Computed values

Task: estimate the rSCAN result for tetragonal CsNa₂Au₃ (P4/mmm).
Answer: N(E) within ~0.2 eV of EF 0.194 states/eV per atom

Task: estimate the DFT (r2SCAN) result for Ta3W2Ni (P4/mmm).
Answer: N(E) within ~0.2 eV of EF 0.972 states/eV per atom

Q: What does SCAN give for tetragonal MoPt₄ (I4/m) (-0.5% biaxial strain parallel to (001))?
A: The N(E) within ~0.2 eV of EF is 0.927 states/eV per atom.

Task: estimate the DFT-PBEsol result for monoclinic scandium(III) telluride (C2/c) (P = 2 GPa).
Answer: N(E) within ~0.2 eV of EF 0.108 states/eV per atom

Task: estimate the DFT (r2SCAN) result for tetragonal AuCu (I4₁/amd).
Answer: N(E) within ~0.2 eV of EF 0.271 states/eV per atom and Fermi velocity averaged over the Fermi surface 11.80 10⁵ m/s

Q: What does DFT (r2SCAN) give for hexagonal Cd₃SeC₃ (P6̄m2)?
A: The N(E) within ~0.2 eV of EF is 0.302 states/eV per atom.

Q: What does mBEEF give for rhombohedral Sc₂InS (R3m)?
A: The N(E) within ~0.2 eV of EF is 0.537 states/eV per atom.

Task: estimate the DFT-PBEsol result for cubic BaCa₃Pd (Pm3̄m) (remark: doubtful).
Answer: N(E) within ~0.2 eV of EF 0.868 states/eV per atom